Simulation summary

## orthorhombic ordered Cd0.6Zn0.4Se0.4Te0.6 (Imm2)
r²SCAN results
V/N: 29.8 Å3/atom

## monoclinic WSeTe (C2/m), -3% biaxial strain in the (100) plane
vdW-DF-cx results
V/N: 22.8 Å3/atom

## trigonal Tl6AsPO8 (P3)
r²SCAN results
V/N: 20.8 Å3/atom

## orthorhombic ScHf4Ti (Amm2), -1.2% biaxial strain in the (100) plane
HSE06 results
calculated band gap: 0.00 eV

## hexagonal CuSc4C2S (P-6m2)
PET-OMat-S (machine-learned potential) results
remark: without LO-TO splitting
highest optical phonon frequency at Γ: 496 cm⁻¹

## Mg5Sn3Se8 (R-3m)
r²SCAN results
remark: without LO-TO splitting
highest optical phonon frequency at Γ: 250 cm⁻¹

## triclinic WNb2 (P-1)
MACE-MPA-0 (machine-learned potential) results
heat of formation: -0.03 eV atom⁻¹

## cubic Ba3MgO (Pm-3m), -1% biaxial strain in the (001) plane
PBEsol results
min. optical phonon freq. at Γ (imag. as negative): 20.57 cm⁻¹

## orthorhombic NaLi5TePo2 (Imm2)
HSE06 results
remark: doubtful: it includes the strain energy of another functional's geometry
energy of mixing ΔE_mix (reference states: Na6TePo2 and Li6TePo2, both in space group Immm): 20.36 meV/atom

## wurtzite CdS (P63mc), +3% uniaxial strain along [0001]
PBEsol results
elastic strain energy: 4.527 meV/atom
uniaxial stress (tension positive): 2.091 GPa

## tetragonal SrScSb (I4/mmm)
PBEsol results
mean density of states in a window of roughly ±0.2 eV centred on E_F: 1.292 states/eV per atom
G_H: 28.13 GPa
polycrystalline Young's modulus (Hill): 70.42 GPa
second-order elastic constant C11: 83.30 GPa
second-order elastic constant C12: 33.53 GPa
second-order elastic constant C13: 25.65 GPa

## orthorhombic Sc2Ru3Al (Cmmm)
HSE06 results
heat of formation: -0.73 eV atom⁻¹